Simulation summary

clean Mo(110) vs. amorphous HfO2 with 6.7 OH/nm², initial uptake of MoCl5 after the inhibitor 3-hexyne (100 Pa; a full layer wherever it stays), precursor pressure of 10 Pa
functional: transition-state theory on r2SCAN+rVV10 (no better than guessing on published processes)
remark: this method missed its lab check on sticking probabilities; first steps on ideal surfaces, not a film's selectivity; one patch of a glass that a learned potential made; the limits are for a further step that takes 1 s or no time; this approach missed its lab check on selectivity; uptake on HfO2 may be too high; uptake on Mo(110) is rough
minimum log10 ratio of the uptake rate on Mo(110) to that on HfO2 at 400 °C: -2.4
minimum log10 ratio of the uptake rate on Mo(110) to that on HfO2 at 550 °C: -5.2
log10(uptake rate on Mo(110) / uptake rate on HfO2) at 400 °C, upper limit: 0.0
log10(uptake rate on Mo(110) / uptake rate on HfO2) at 550 °C, upper limit: 0.0